Simulation summary

* orthorhombic CuSiO3 (copper(II) metasilicate) in Pbcm: r2SCAN+U density 3.97 g/cm³, energy above competing phases 34 meV/atom
* monoclinic FeGeScSe5 in P2_1/m: r2SCAN+rVV10 volume 24 Å³/atom
* trigonal Ba6Hf4IrO36Ta7Tl6 in P3m1: r2SCAN formation energy -2.9 eV/atom
* Ge3S5 in C2/c: r2SCAN+rVV10 calculated least direct gap 2.44 eV
* monoclinic O4ThV in P2_1/c: HSE06 calculated least direct gap 2.65 eV, density 7.39 g/cm³, energy above competing phases 73 meV/atom
* orthorhombic ordered Ga0.5Al0.5Te in Cmc2_1: r2SCAN electronic permittivity by r2SCAN 6.95
* V5Mn2Zn3 in Pmm2: r2SCAN volume 14 Å³/atom
* orthorhombic ordered Sn0.5Si0.5O2 in Pbcn: r2SCAN formation energy -2.4 eV/atom
* SnVF4 in P21/c: r2SCAN+U+rVV10 largest atomic moment 2.26 μB, magnetisation 0.00 T, lead of parallel spins over the best other order -7 meV per magnetic atom
* rhombohedral SbAs (antimony arsenide) in R-3m: r2SCAN+D4 density 5.80 g/cm³, energy above competing phases 23 meV/atom, states at Fermi level 0.13 per eV per atom; vs measured: SbAs (allemontite, R-3m): density 6.277 g/cm³ (calculated from lattice constants, X-ray density)
* cubic Ir8Rh8Sc6Si7 in Fm-3m: r2SCAN density 10.90 g/cm³, cohesive energy 6.37 eV/atom, states at Fermi level 0.484 per eV per atom
* monoclinic VOF (vanadium(III) oxyfluoride) in P2_1: the RPA on the spins' coupling (on r2SCAN+U's orbitals) lead of parallel spins by the RPA -68 meV per magnetic atom
* tetragonal HgNa4NiO3 in P4/mmm: r2SCAN bulk modulus 46 GPa
* hexagonal Bi2Sc2TeY in P6_3/mmc: r2SCAN net magnetic moment 0.0 μB/atom
* monoclinic Hg4Po3Te in Pm: r2SCAN+rVV10 formation energy 0.0 eV/atom
* rhombohedral AlLiMn3O8 in R-3m: HSE06 largest atomic moment 2.65 μB, magnetisation 0.00 T, lead of parallel spins over the best other order -1 meV per magnetic atom